Computed values

crystal, symmetry, system, functional, result
ScCuZnAl, #216, "Mn incorporated on the Sc sublattice (MnSc), 1 of 8 replaced", r²SCAN, "near-Fermi-level density of states (DOS, window half-width ≈ 0.4 eV) 0.278 states/eV per atom; spin polarization ratio near the Fermi energy 1.78 %; net magnetic moment of the simulation cell (spin only) 4.551 μ_B; largest atomic spin magnetic moment 3.881 μ_B"
Ta₃As, #1, "neutral As vacancy (VAs), calculated in a cell of 32 atoms", GGA-PBEsol, "near-Fermi-level density of states (DOS, window half-width ≈ 0.4 eV) 0.675 states/eV per atom"